Computed values

1. silicon dangling bond with two Si neighbors and one O neighbor, near the interface between Si(001) and SiO$_2$, 1.2 Å into the Si from interface 1, total charge 0, reaction: Si• + NH3 → Si-NH2 + H: r2SCAN+rVV10 (remark: one path at one site in one model; the released atom ends up bonded, not free; an end point may not be fully relaxed; the path dips below its end; not checked against measurements) energy of the final state relative to the neutral dangling bond alone and NH3 in the gas -0.53 eV
2. amorphous In-Ga-Zn oxide (In:Ga:Zn = 1:2:1), O atom (bonded to 1 In, 2 Ga and 1 Zn; 2.84 Å from the defect) at interstitial H (charge -1; as H on metal; nearest metals Zn at 1.7 Å, In at 2.0 Å, In at 2.6 Å, Zn at 3.0 Å and Ga at 3.1 Å): LAK on r2SCAN geometries (remark: such values missed their lab check; a learned potential made the glass; usually not the lowest form at this charge) quadrupole coupling C_Q of ¹⁷O 3.57 MHz
3. underdense amorphous InGaZnO$_4$ of density 5.53 g/cm³, In atom (bonded to 5 O; to 6 O without the defect; 2.50 Å from the defect) at an O vacancy (charge +2; the missing O was bonded to 2 In and 1 Ga; nearest metals In at 2.4 Å, In at 2.5 Å, Ga at 2.9 Å, Ga at 3.0 Å and Zn at 3.1 Å): r²SCAN (remark: not checked against measurements; a learned potential made the glass; without the cell's charged background, about 0.2 eV higher per unit of positive charge; with the core hole its sign may differ) initial-state In 1s binding-energy shift (relative to its element's mean in the defect-free film) 0.30 eV, initial-state In 1s binding-energy shift (relative to the same atom without the defect) 0.48 eV
4. cobalt [Fm-3m], freestanding nanowire (growth direction [100], diameter 0.48 nm), 6-atom repeat unit, axial transport at 300 K: r2SCAN on rescaled PBEsol geometries (remark: not checked against measurements) ballistic conductance 3.62 G₀, ballistic conductance per cross-sectional area 1.52 ×10¹⁵ S/m², ratio to the bulk's ballistic conductance per area 1.21, ratio to the bulk's conductivity (at the same constant relaxation time) 1.20, share of the ballistic conductance in the majority spin channel 54 %
5. amorphous HfO2 with 6.7 OH per nm², C atom (bonded to 2 H and 2 C; level with the adsorbate-free surface's top heavy atom) of intact adsorbed BuSH, coverage 0.84 per nm²: r2SCAN+rVV10 (remark: one small patch, and a learned potential made the glass) shortest bond length C-H 1.09 Å, longest bond length C-H 1.10 Å, bond length C-C 1.52 Å
6. Pca2₁ HfO$_2$ with 12.5% Sc on cation sites, compensated by vacancies on 3.12% of O sites, Hf$_{28}$Sc$_4$O$_{62}$ SQS (one configuration), (001) film, in-plane strain -2% biaxial, single domain, long axis labelled 1, polarization axis labelled 3 with its sense taken from the fluorite parent: LDA (remark: not checked against measurements) elastic constant C44 83 GPa, elastic constant C55 85 GPa, elastic constant C66 127 GPa
7. HO$_2$⁻-mediated Ge–H bond oxidation of the SiGe model cluster Ge(SiH$_3$)(OH)$_2$–H in aqueous solution, 1 M etchant, 3 extra explicit solvent waters, competing path to the lowest found, oxidation in multiple steps: PBE0-D3(BJ)/SMD//B3LYP-D4 (remark: this method missed its lab check; ωB97M-V's barriers for Ge and SiGe are far above those from measured etch rates) Gibbs energy barrier at 25 °C (largest rise from the reactants or any minimum reached first) 90.2 kJ/mol
8. c-silicon, $\mathrm{C_{Si}}$-$\mathrm{H_{i}}$ complex, charge +1, C3v symmetry, atom: the defect's C, with 1 H and 3 Si as neighbours: r²SCAN on-site force constant (stiffest axis, with all other atoms held) 32.7 eV/Å², on-site force constant (middle axis, with all other atoms held) 15.9 eV/Å², on-site force constant (softest axis, with all other atoms held) 15.7 eV/Å²
9. HCOOH(ads) → HCO(ads) + OH(ads) on Ru(10-11): optB88-vdW//rev-vdW-DF2 (remark: not checked against measurements) reaction energy (each species adsorbed separately) -1.10 eV
10. an adlayer of atomic O on Al/Sc-terminated Al3Sc(111), 1.16 nm² cell: optB88-vdW//rev-vdW-DF2 (remark: not checked against measurements; lies above a mixture of thinner and denser layers in rev-vdW-DF2) mean formation energy per adsorbate (3.4 per nm², against O2(g)) -4.81 eV, mean formation energy per adsorbate (6.9 per nm², against O2(g)) -4.83 eV, mean formation energy per adsorbate (10.3 per nm², against O2(g)) -4.89 eV
11. clean W(110), reaction C5H13O2Si* + H2 → C5H14O2Si + H* at a full inhibitor layer of trimethoxy(propyl)silane (bound by Si(nPr)(OMe)3 → SiC5H13O2* + CH2O* + ½ H2; 2.0 per nm²), 1.48 nm² surface unit cell: r2SCAN+rVV10 (remark: this method missed its lab check on layers' densities and losses; the reference surface relaxed to a lower form) reaction energy (from the separated reactants to the adsorbed products) -0.39 eV, reaction energy (from the separated reactants to the separated products) 1.38 eV, desorption energy of the gaseous product 1.77 eV
12. zinc-blende gallium arsenide [F-43m], $\mathrm{Fe_{i}}$, defect density 1e20 cm-3, +1 charge state, 3 unpaired spins, electron-phonon scattering not included: PBEsol (partly with r2SCAN force constants) + T-matrix and Boltzmann transport (remark: the same calculation in r2SCAN missed its lab check on dopants that give free carriers; the defect's scattering is probably a little low; leaves out scattering by the defect's spin or reorientation; rough, as an atom is too loosely held to be harmonic; sensitive to a small gap between the defect's levels) lattice thermal conductivity at 300 K (free paths limited by boundaries to 20 nm) 4.86 W/(m K), lattice thermal conductivity at 300 K (free paths limited by boundaries to 100 nm) 8.90 W/(m K), lattice thermal conductivity at 300 K (free paths limited by boundaries to 1000 nm) 13.3 W/(m K)
13. gas-phase reaction B(tBu)Cl2 → BHCl2 + Me2C=CH2: PBE0-D3(BJ) magnitude of the transition state's imaginary frequency 561 cm-1, C-H distance in the transition state (breaking bond) 1.679 Å, B-C distance in the transition state (breaking bond) 1.810 Å, B-H distance in the transition state (forming bond) 1.237 Å
14. fluorinated m-ZrO$_2$(-111) with 18.0 F/nm², reaction Zr(CH3)* + F* + CH4(g) → Zr(CH3)2* + HF(g) at a top Zr atom (originally bonded to already come out onto the surface, 6.4 Å from its site, and has 6 F), 1.33 nm² supercell with the surface rebuilt: RPBE//r2SCAN+rVV10 (remark: not checked against measurements; includes a rearrangement of the surface; the surface has many rebuilt forms, and lower ones may exist; the surface is metastable, as it has a lower form) reaction energy of the ligand's uptake 1.70 eV
15. amorphous oxide with a metal composition of In:Ga:Zn = 1:1:2, 90 O atoms, defect-free quenched configuration #2: r2SCAN with semicore states (remark: such values missed their lab check; a learned potential made the glass) mean size of the quadrupole coupling C_Q of ¹⁷O (over all) 3.50 MHz, mean size of the quadrupole coupling C_Q of ¹⁷O (over the 41 bonded to 3 metals) 4.67 MHz, mean size of the quadrupole coupling C_Q of ¹⁷O (over the 49 bonded to 4 metals) 2.52 MHz
16. second transition state in the aqueous cleavage of the Si-O bond of Si(OSiH3)(OH)2-OSiH3 (a cluster model of SiO2) by HF with acetic acid, 3 further explicit waters, etchant at 1 mol/L, its parts already together, associative path; at this point: H transfer: ωB97M-V/SMD//B3LYP-D4 Si-O Wiberg bond order (bond to the leaving group) 0.43, intrinsic atomic orbital charge on the central Si 1.91 e, intrinsic atomic orbital charge on the leaving O -0.89 e
17. dissociative electron attachment to gas-phase SiBrI$_3$ yielding SiI$_3$⁻ + Br: CCSD(T)//ωB97X-D3(BJ) (remark: not checked against measurements) thermochemical threshold energy at 0 K 0.28 eV
18. gaseous MnCp, name: (cyclopentadienyl)manganese: r2SCAN-D4//ωB97X-D3(BJ) vertical ionization energy 7.05 eV, adiabatic ionization energy 6.86 eV
19. tantalum phosphide [I4$_1$md], freestanding nanowire (growth direction [110], diameter 0.77 nm), Ta$_7$P$_7$ per period, 14 atoms in total: RPBE on rescaled r2SCAN geometries (remark: partly reconstructed from the ideal cut) density of states at the Fermi level 0.554 states/(eV atom)
20. the aqueous equilibrium [AsO2(OH)2]⁻ + C2H2O4 ⇌ [As(C2O4)(OH)4]⁻, ligand, in any protonation state: oxalate: PBE0-D3(BJ)/SMD//B3LYP-D4 with 12 explicit outer waters (remark: not checked against measurements, and ωB97M-V/SMD's mean absolute error on binding constants is 1.8 log units) log10 of the equilibrium constant at 25 °C -2.2
21. grain-boundary Bi in fcc Cu (Σ17 symmetric tilt, (410) plane, [001] axis), 0.79 nm² per solute atom: GGA-PBEsol (remark: only its sign in r2SCAN was checked against measurements) Rice-Wang change in the work of separation per solute atom (negative if embrittling) (solute left where the cleavage finds it) -0.91 eV
22. gas-phase DI channel e⁻ + AlH$_2$(NH$_2$) → 2e⁻ + AlH(NH$_2$)⁺ + H: CCSD(T)//ωB97X-D3(BJ) (remark: not checked against measurements) thermochemical threshold energy at 0 K 10.52 eV
23. gaseous W(PF3)2⁺, quartet, cation of: bis(trifluorophosphine)tungsten: r2SCAN-D4//ωB97X-D3(BJ) (remark: the doublet is spin-contaminated, so the true gap may differ much; a ground state's spin is unsure) electronic energy of the doublet relative to the quartet 0.50 eV
24. TiN(111) with a full layer of O in place of the next N layer, with adsorbed N$_2$O, molecularly adsorbed at 1.08 per nm²: rev-vdW-DF2 (remark: not checked against measurements; an idealized termination; at best metastable, as a reacted form is lower in r2SCAN+rVV10) adsorption energy (negative if bound) -0.16 eV
25. second transition state in the aqueous oxidation of the Si-Si bond of Si(OH)3-SiH3 (a cluster model of silicon) by H2O2, 3 further explicit waters, etchant at 1 mol/L, multistep oxidation; at this point: H transfer: B3LYP-D4/C-PCM Si-Si distance (bond to the leaving group) 2.370 Å, magnitude of the imaginary frequency 508 cm-1
26. gas-phase reaction SbH2(NEtMe) → SbH2(NHMe) + C2H4: ωB97M-V//PBE0-D3(BJ) (remark: not checked against measurements) activation enthalpy at 298 K (one step) 265.9 kJ/mol, Gibbs energy of activation at 298 K and 1 bar (one step) 266 kJ/mol, Gibbs energy of activation at 500 K and 1 bar (one step) 266 kJ/mol, Gibbs energy of activation at 700 K and 1 bar (one step) 266 kJ/mol
27. Si-doped tetragonal Hf$_{0.5}$Zr$_{0.5}$O$_2$ (P42/nmc) with 6.25% of the cation sites substituted, Hf$_{15}$Zr$_{15}$Si$_2$O$_{64}$ SQS supercell, one configuration, matched to the polar phase's (001) plane at -3% biaxial strain, own lowest-energy orientation: r2SCAN+rVV10 (remark: not checked against measurements; the tetragonal cell is distorted, and is tetragonal only on average) mean optical permittivity 4.77
28. one oxygen atom incorporated on the tungsten sublattice of tetragonal WSi$_2$ at 3.1 Å below the silicon-terminated (112) face, O moves off-site on relaxation: rev-vdW-DF2 height of O above the clean surface's top atoms -2.44 Å, displacement of O from the lattice site 1.28 Å, distance from O to the nearest Si 1.79 Å, Bader charge of O -1.70 e, largest displacement of a host atom 0.51 Å
29. substitutional Cl on the Ir site at the Σ3 (111)[1-10] symmetric tilt grain boundary of CsCl-type IrAl, 0.62 nm² per solute atom: RPBE (remark: not checked against measurements; the solute relaxes over 1 Å off that site) segregation energy from a substitutional site in bulk IrAl (negative if bound) (most stable site) -2.64 eV
30. aqueous [NbO(C2O4)(OH)(H2O)2], distorted octahedral, singlet, ligand bound by 2 carboxyl O; ligand, in any protonation state: oxalate: B3LYP-D4/C-PCM with no outer waters O-H bond length of the most positive H 0.973 Å, zero-point energy 239.5 kJ/mol, coordination number of Nb 6
31. gas-phase reaction between WCl$_5$ and SiH$_2$ yielding the insertion product W(SiH$_2$Cl)Cl$_4$: ωB97X-D3(BJ) W-Cl distance (reacting bond in the first reactant) 2.30 Å, W-Cl Mayer bond order (reacting bond in the first reactant) 1.10, Hirshfeld charge on the W in the first reactant 0.51 e
32. a single Cu adatom on Al(110): transition-state theory on RPBE with r2SCAN+rVV10's prefactor (remark: the same calculation in r2SCAN+rVV10 missed its lab check on barriers; the adatom is metastable, as it's lower once it enters or rearranges the surface) rate per path of hopping in the second easiest direction (25 °C) 1.4e-05 s⁻¹, rate per path of hopping in the second easiest direction (100 °C) 0.045 s⁻¹, rate per path of hopping in the second easiest direction (250 °C) 460 s⁻¹, rate per path of hopping in the second easiest direction (400 °C) 77000 s⁻¹